The (110) surface of Ba2CaFeO6 (Fm-3m) (11.5 Å film) was studied in HSE06, where its maximum local spin moment equals 2.716 Bohr magnetons.
Within r²SCAN, the (112̄0) SrTe surface (P6₃/mmc, #194) (film 11.5 angstroms in thickness) is found to have an E_surf of 0.60 J m-2.